Pt2Si (diplatinum silicide) (I4/mmm, no. 139), unsupported nanowire of diameter 0.92 nm with its axis along [110], made, Pt16Si8 per period, 24 atoms in total; DFT-r2SCAN; average bond length change upon relaxation from the ideal cut -1.2 %; maximum wire width measured from nucleus to nucleus 8.2 angstrom